Simulation summary

C24H18NPS (P-1, #2), at a pressure of 2 GPa / MS-PBEl / theoretical min. direct gap 2.915 eV